crystal, symmetry, method, result
strontium molybdenum oxide (SrMoO3), C2/m, r²SCAN+U shifted to the HSE06 gap, "E_onset (direct absorption, α = 10/μm) 1.38 eV; ideal solar cell efficiency η (thickness L = 0.5 μm, direct absorption) 27.1 %"
Cs2AgPuBr6, Fm-3m, r²SCAN+rVV10 shifted to the HSE06 gap, "E_onset (direct absorption, α = 10/μm) 4.74 eV; coefficient of direct absorption for 589 nm light 0.00 per μm; ideal solar cell efficiency η (thickness L = 0.5 μm, direct absorption) 0.5 %"
francium sodium lanthanum bromide (Fr2NaLaBr6), Fm-3m, r²SCAN+rVV10 shifted to the HSE06 gap, "E_onset (direct absorption, α = 10/μm) 5.65 eV; coefficient of direct absorption for 589 nm light 0.00 per μm; ideal solar cell efficiency η (thickness L = 0.5 μm, direct absorption) 0.0 %"
cesium silver lutetium bromide (Cs2AgLuBr6), Fm-3m, r²SCAN+rVV10 shifted to the HSE06 gap, "E_onset (direct absorption, α = 10/μm) 5.21 eV; coefficient of direct absorption for 589 nm light 0.00 per μm; ideal solar cell efficiency η (thickness L = 0.5 μm, direct absorption) 0.0 %"